DFT results

PBEsol run on Au4ScV [P4/mmm], point defect Zn_Au (next to 5 Au, 4 Sc and 1 V), 1 out of 16 finished: electronic density of states near the Fermi level (within about 0.4 eV) = 0.576 states/eV per atom, spin polarisation of the electronic states near the Fermi level = 48.14 %, total magnetic moment per cell = 5.888 μ_B, highest spin magnetic moment among all atomic sites = 1.624 μ_B
r2SCAN run on In2TeSe [R-3m], neutral In vacancy, 28-atom cell finished: electronic density of states near the Fermi level (within about 0.4 eV) = 0.395 states/eV per atom
rev-vdW-DF2 run on AgMgPd2 [P4/mmm], point defect Li_Pd, 1 out of 16 (remark: doubtful: the average over energy may be far from the value at the Fermi level itself, and can even change the other way) finished: electronic density of states near the Fermi level (within about 0.4 eV) = 0.317 states/eV per atom
r2SCAN run on Ir2MnV [P4/mmm], point defect Vac_Mn⁰, 32-atom supercell (remark: doubtful) finished: electronic density of states near the Fermi level (within about 0.4 eV) = 0.854 states/eV per atom, spin polarisation of the electronic states near the Fermi level = -27.10 %, total magnetic moment per cell = 13.78 μ_B
HSE06 run on ZrW6B7 [C2/c], far pair finished: electronic density of states near the Fermi level (within about 0.4 eV) = 0.297 states/eV per atom
r2SCAN+SOC run on MgPd2Zn [I4/mmm], point defect Pd_Zn⁰, 32-atom supercell finished: electronic density of states near the Fermi level (within about 0.4 eV) = 0.238 states/eV per atom
r2SCAN+SOC run on CaCuO2 [P4/mmm] finished: electronic density of states near the Fermi level (within about 0.4 eV) = 0.176 states/eV per atom
r2SCAN run on AuIn2 [Fm-3m], Hf substituting for In, 12.5% Hf finished: electronic density of states near the Fermi level (within about 0.4 eV) = 0.393 states/eV per atom
r2SCAN run on Ge4Si6W5 [I4mm], point defect Bi_Ge (site 3 of 4), x_Bi = 25% finished: electronic density of states near the Fermi level (within about 0.4 eV) = 0.383 states/eV per atom
optB86b-vdW run on Ge4PdRh3Sr2 [P-4m2], point defect V_Rh⁰ (5-fold site), 30-atom supercell finished: electronic density of states near the Fermi level (within about 0.4 eV) = 0.604 states/eV per atom
mTASK run on Ti2Ni9Zn [P4/mmm], neutral Ti-on-Zn antisite, 48-atom cell finished: electronic density of states near the Fermi level (within about 0.4 eV) = 0.507 states/eV per atom, spin polarisation of the electronic states near the Fermi level = -39.06 %, total magnetic moment per cell = 3.38 μ_B, highest spin magnetic moment among all atomic sites = 0.491 μ_B
HSE12 run on SbSc4Te3 [Cmmm], point defect Bi_Sb, 1 out of 4 finished: electronic density of states near the Fermi level (within about 0.4 eV) = 0.496 states/eV per atom
r2SCAN+D3(BJ) run on Pt2Se5Te3Ti2 [P3m1], point defect Te_i⁰, 36-atom supercell finished: electronic density of states near the Fermi level (within about 0.4 eV) = 0.379 states/eV per atom, spin polarisation of the electronic states near the Fermi level = 11.20 %, total magnetic moment per cell = 0.763 μ_B, highest spin magnetic moment among all atomic sites = 0.540 μ_B
PBEsol run on AlNiO4 [Pmmm] finished: electronic density of states near the Fermi level (within about 0.4 eV) = 0.608 states/eV per atom, spin polarisation of the electronic states near the Fermi level = -47.60 %, highest spin magnetic moment among all atomic sites = 0.295 μ_B
PBEsol run on Cl5IRu2 [Amm2], point defect Pt_Ru, 1 out of 8 finished: electronic density of states near the Fermi level (within about 0.4 eV) = 0.623 states/eV per atom
vdW-DF run on Al11Ti4Zn [P4mm], point defect Cd_Al (site 4 of 7), x_Cd = 4.55% finished: electronic density of states near the Fermi level (within about 0.4 eV) = 0.405 states/eV per atom
r2SCAN+SOC run on CoGa2Zr6 [P-62m], point defect Ta_Zr (14-fold site), x_Ta = 16.7% finished: electronic density of states near the Fermi level (within about 0.4 eV) = 0.949 states/eV per atom
TM run on C3Ga2Hf5 [C2/m], point defect V_Ga⁰, 30-atom supercell finished: electronic density of states near the Fermi level (within about 0.4 eV) = 0.345 states/eV per atom
PBEsol run on Al4Ba2Ga3Mg [P-4m2], point defect V_Al⁰ (site 3 of 3), 30-atom supercell finished: electronic density of states near the Fermi level (within about 0.4 eV) = 0.366 states/eV per atom
PBEsol run on Si4TiV [C2/m], point defect Vac_Si⁰ (next to 4 Si, 1 Ti and 3 V), 36-atom supercell (remark: doubtful: it relaxed to a cell whose proportions differ from the given one's by over 8%) finished: electronic density of states near the Fermi level (within about 0.4 eV) = 0.395 states/eV per atom
HISS run on AlV3 [Cmmm] finished: electronic density of states near the Fermi level (within about 0.4 eV) = 0.756 states/eV per atom
GAM run on Ga2YZn2 [P4/nmm] finished: electronic density of states near the Fermi level (within about 0.4 eV) = 0.242 states/eV per atom
r2SCAN run on C4Mo2TaW [P3m1], point defect V_Ta⁰, 32-atom supercell finished: electronic density of states near the Fermi level (within about 0.4 eV) = 0.220 states/eV per atom
HSE12s run on Zr10AlSnSb4 [C2] finished: electronic density of states near the Fermi level (within about 0.4 eV) = 0.570 states/eV per atom